Computed values

We ran DD-RSH-CAM + a hydrogenic model with r2SCAN's band mass on a Ta-for-Bi substitution (Ta(Bi)) in rhombohedral bismuth selenide (space group R-3m) (remark: spin-orbit coupling matters here, and is left out; less sure for a partly filled d or f shell; this method missed its lab check) and found that its charge-state transition level (+/2+) referenced to the VBM is 0.75 eV, its charge-state transition level (+/2+) under the CBM is 0.00 eV, its charge-state transition level (0/+) referenced to the VBM is 0.75 eV and its charge-state transition level (0/+) under the CBM is 0.00 eV.
We ran HSE06 hybrid DFT on the Mg-Si pair (Mg(Si)–Si(N)) in beta-silicon nitride (minimum-energy configuration at every charge state) (remark: not checked against measurements) and found that its charge-state transition level (0/+) referenced to the VBM is 3.05 eV, its pressure coefficient of ε(+1/0) − E_V is 27 meV/GPa and its shift per unit pressure of the (+1/0) trap depth measured from the conduction band edge, E_C − E_T is -14 meV/GPa.
We ran HSE06 hybrid DFT on a vanadium-for-B substitution in cubic BN (boron nitride) (space group F-43m) (remark: less sure for a partly filled d or f shell; a charge may not be stable; the host's gap may be too narrow; this method missed its lab check) and found that its charge-state transition level (+/2+) referenced to the VBM is 0.25 eV and its charge-state transition level (+/2+) under the CBM is 5.54 eV.
We ran r2SCAN with HSE06 band edges on a Re-for-Ti substitution (Re(Ti)) in rutile (titanium dioxide) (remark: spin-orbit coupling matters here, and is left out; less sure for a partly filled d or f shell; a charge may not be stable; the host's gap is unsure) and found that its charge-state transition level (+/2+) referenced to the VBM is 2.19 eV, its charge-state transition level (+/2+) under the CBM is 1.18 eV, its charge-state transition level (0/+) referenced to the VBM is 2.24 eV and its charge-state transition level (0/+) under the CBM is 1.14 eV.
We ran DD-r2SCAN on F on O's site next to Si on Y's site in cubic Y2O3 (space group Ia-3) (in its lowest form at each charge) (remark: its two charges lie on unlike sites or axes; not checked against measurements) and found that its charge-state transition level (0/2+) referenced to the VBM is 5.12 eV, its pressure coefficient of ε(+2/0) − E_V is 29 meV/GPa and its shift per unit pressure of the (+2/0) trap depth measured from the conduction band edge, E_C − E_T is 0 meV/GPa.
We ran DD-r2SCAN on the C-Mg pair (C(Si)–Mg(Si)) in 4H-silicon carbide (Si_k–Si_k site pair, M(q = -1) = 1 μ_B, M(q = -2) = 0 μ_B) and found that its charge-state transition level (2-/-) referenced to the VBM is 1.70 eV and its charge-state transition level (2-/-) under the CBM is 1.80 eV.
We ran DD-r2SCAN on the Hf-H pair (Hf(Al)–H(i)) in theta-alumina (space group C2/m) (minimum-energy configuration at every charge state) (remark: the pair may not be bound; not checked against measurements) and found that its charge-state transition level (0/2+) referenced to the VBM is 4.58 eV, its pressure coefficient of ε(+2/0) − E_V is -2 meV/GPa and its shift per unit pressure of the (+2/0) trap depth measured from the conduction band edge, E_C − E_T is 47 meV/GPa.
We ran r2SCAN+rVV10 on Pt adsorbed on free-standing monolayer 1T-ZrS2 (remark: at one charge the adatom has sunk in, nearly as a split interstitial; such values missed their lab check) and found that its charge-state transition level (0/2+) referenced to the VBM is 0.08 eV, its charge-state transition level (0/2+) under the CBM is 1.46 eV and its ε(+2/0) vs. vacuum is -6.72 eV.
We ran HISS on Al on Zr's site next to interstitial H in HfZrO4 (space group Pc) (net spin 0 μB at charge 0 and 1 μB at charge -1) (remark: one charge is never the lowest (negative U); this method missed its lab check) and found that its charge-state transition level (-/0) referenced to the VBM is 6.06 eV and its charge-state transition level (-/0) under the CBM is 0.44 eV.
When a Tc-for-Al substitution (Tc(Al)) in AlN (aluminum nitride) (total magnetic moment 2 μB for q = +2 and 1 μB for q = +1) is calculated with DD-r2SCAN, the charge-state transition level (+/2+) referenced to the VBM is 2.38 eV and the charge-state transition level (+/2+) under the CBM is 4.27 eV.
We ran r2SCAN meta-GGA on the Si-Si pair (Si(Hf)–Si(Hf)) in zircon-type hafnium silicate (minimum-energy configuration at every charge state) (remark: not checked against measurements) and found that its charge-state transition level (2-/0) referenced to the VBM is 3.27 eV, its pressure coefficient of ε(0/-2) − E_V is 70 meV/GPa and its shift per unit pressure of the (0/-2) trap depth measured from the conduction band edge, E_C − E_T is -45 meV/GPa.
We ran HSE06 hybrid DFT on a vacant Zn site (Va(Zn)) in ZnSe (zinc selenide) (minimum-energy configuration at every charge state) (remark: not checked against measurements) and found that its charge-state transition level (-/0) referenced to the VBM is 0.69 eV, its pressure coefficient of ε(0/-1) − E_V is -69 meV/GPa and its shift per unit pressure of the (0/-1) trap depth measured from the conduction band edge, E_C − E_T is 141 meV/GPa.
We ran DD-r2SCAN on a vacancy of Al in rhombohedral LaAlO3 (space group R-3c) (net spin 2 μB at charge +1 and 1 μB at charge 0, in a metastable form at charge 0) (remark: the same atoms are lower as another defect) and found that its charge-state transition level (0/+) referenced to the VBM is 1.20 eV and its charge-state transition level (0/+) under the CBM is 5.04 eV.
We ran r2SCAN+rVV10 on vanadium on In's site in free-standing monolayer InSe (remark: such values missed their lab check) and found that its charge-state transition level (0/+) referenced to the VBM is 0.01 eV, its charge-state transition level (0/+) under the CBM is 2.06 eV, its ε(+1/0) vs. vacuum is -6.26 eV, its charge-state transition level (-/0) referenced to the VBM is 1.87 eV, its charge-state transition level (-/0) under the CBM is 0.20 eV and its ε(0/-1) vs. vacuum is -4.40 eV.
When the Ga-vacancy pair (Ga(Ge)–Va(Ge)) in Ge (germanium) (minimum-energy configuration at every charge state) is calculated with DD-r2SCAN (remark: the spin is unsure), the charge-state transition level (-/0) referenced to the VBM is 0.11 eV, the pressure coefficient of ε(0/-1) − E_V is -2 meV/GPa and the shift per unit pressure of the (0/-1) trap depth measured from the conduction band edge, E_C − E_T is 50 meV/GPa.
We ran HSE06 hybrid DFT on Re on Sn's site in rutile SnO2 (space group P42/mnm) (net spin 2 μB at charge +1 and 3 μB at charge 0) and found that its charge-state transition level (0/+) referenced to the VBM is 2.49 eV and its charge-state transition level (0/+) under the CBM is 0.37 eV.
When N on O's site in hexagonal La2O3 (space group P-3m1) (net spin 0 μB at charge +1 and 1 μB at charge 0, in a metastable form at charge 0) is calculated with DD-r2SCAN (remark: one charge is never the lowest (negative U)), the charge-state transition level (0/+) referenced to the VBM is 4.77 eV and the charge-state transition level (0/+) under the CBM is 1.26 eV.
We ran HSE06 hybrid DFT on a Sr-for-Ta substitution (Sr(Ta)) in LiNbO3-type lithium tantalate (remark: the host's gap is unsure) and found that its charge-state transition level (+/3+) referenced to the VBM is 1.33 eV, its charge-state transition level (+/3+) under the CBM is 4.10 eV, its charge-state transition level (3-/+) referenced to the VBM is 1.77 eV and its charge-state transition level (3-/+) under the CBM is 3.65 eV.
When a Pt-for-Ge substitution (Pt(Ge)) in alpha-quartz germanium dioxide (space group P3121) is calculated with HSE06 hybrid DFT (remark: spin-orbit coupling matters here, and is left out; less sure for a partly filled d or f shell; the host's gap may be too narrow), the charge-state transition level (2-/-) referenced to the VBM is 5.02 eV and the charge-state transition level (2-/-) under the CBM is 0.56 eV.
When the Al-Na pair (Al(Si)–Na(i)) in low quartz (silica) (minimum-energy configuration at every charge state) is calculated with DD-r2SCAN (remark: not checked against measurements), the charge-state transition level (0/+) referenced to the VBM is 2.13 eV, the pressure coefficient of ε(+1/0) − E_V is 24 meV/GPa and the shift per unit pressure of the (+1/0) trap depth measured from the conduction band edge, E_C − E_T is 105 meV/GPa.
We ran HISS on a vacancy of F in CaF2 (space group Fm-3m) (net spin 1 μB at charge 0 and 0 μB at charge -1) (remark: this method missed its lab check) and found that its charge-state transition level (-/0) referenced to the VBM is 9.57 eV and its charge-state transition level (-/0) under the CBM is 1.02 eV.
We ran HISS on Ge on Si's site next to interstitial F in diamond cubic Si (space group Fd-3m) (net spin 1 μB at charge 0 and 0 μB at charge -1, in a metastable form at charge 0) (remark: one charge is never the lowest (negative U); the pair isn't bound at some charges; this method missed its lab check) and found that its charge-state transition level (-/0) referenced to the VBM is 0.18 eV and its charge-state transition level (-/0) under the CBM is 1.24 eV.
We ran DD-RSH-CAM on Pt on Dy's site in Dy2O3 (space group Ia-3) (on the 24d site with 6 O neighbours at a mean 2.28 Å) (remark: spin-orbit coupling matters here, and is left out; less sure for a partly filled d or f shell; the host's gap may be too wide) and found that its charge-state transition level (+/2+) referenced to the VBM is 1.68 eV, its charge-state transition level (+/2+) under the CBM is 5.04 eV, its charge-state transition level (3-/-) referenced to the VBM is 4.89 eV and its charge-state transition level (3-/-) under the CBM is 1.84 eV.
We ran r2SCAN+rVV10 on substrate-free 1L-TiS3 with one adsorbed Au atom (remark: depends on the cell's size; a carrier spreads over the cell; the same atoms are lower as another defect; such values missed their lab check) and found that its charge-state transition level (0/+) referenced to the VBM is 0.21 eV, its charge-state transition level (0/+) under the CBM is 0.32 eV and its ε(+1/0) vs. vacuum is -5.38 eV.